{"formula": "LaRuZn11", "sg": "C2/m", "xc": "r2SCAN", "shear modulus [GPa]": 46.6, "Young's modulus [GPa]": 120, "Poisson ratio": 0.29, "density [g/cm³]": 7.76, "hydrostatic bulk modulus [GPa]": 96.0, "universal anisotropy index": 0.50}
{"formula": "AsFNi", "sg": "P2₁, No. 4", "xc": "r2SCAN", "shear modulus [GPa]": 40.7, "Young's modulus [GPa]": 107, "Poisson ratio": 0.32, "density [g/cm³]": 5.88, "hydrostatic bulk modulus [GPa]": 96.3, "universal anisotropy index": 0.66}